According to r2SCAN+U+rVV10, TlTiCl3 in Cmcm has a maximum atomic magnetic moment μ<sub>max</sub> of 1.47 μB, a saturation magnetic polarisation J<sub>s</sub> of 0.00 T and a lowest energy among non-FM spin configurations, referenced to FM of -134 meV per magnetic atom.

According to r2SCAN+rVV10, silver hexachlororhenate (Ag<sub>2</sub>ReCl<sub>6</sub>) in I4/m has a maximum atomic magnetic moment μ<sub>max</sub> of 1.74 μB, a saturation magnetic polarisation J<sub>s</sub> of 0.00 T and a lowest energy among non-FM spin configurations, referenced to FM of -16.1 meV per magnetic atom.